With DD-PBE0 on HSE06 geometries, we obtain for the hafnium–germanium complex (Hf_Y–Ge_Y) in bixbyite Y₂O₃ (charge -1, spin 1/2, on the Y site with 6 O at a mean 2.28 Å and the Y site with 6 O at a mean 2.28 Å, about C1 symmetry, nucleus: Y with 6 O at 2.20 to 2.35 Å, 3.42 Å from the atom with the most spin) (remark: the isotropic part lacks core polarization) an A_iso(⁸⁹Y) of -9.44 MHz and an Y-89 axial HFCC b (A∥ = a_iso + 2b) of -1.65 MHz.